First-principles data

[HSE06] Ti2AlC (space group R-3m, No. 166), -1.5% biaxial strain in the (11-20) plane (remark: without LO-TO splitting): top zone-centre optical mode = 700 cm-1
[PET-OMat-S (machine-learned potential)] MgGeN2 (space group P63/mmc), on the lattice of FeGeN2 (remark: without LO-TO splitting): top zone-centre optical mode = 960 cm-1